DFT results

- barium niobium vanadium oxide BaNbV<sub>2</sub>O<sub>8</sub> (space group C2/m): r2SCAN+U site moments (Nb) 0.20 μB, site moments (V) 0.28 μB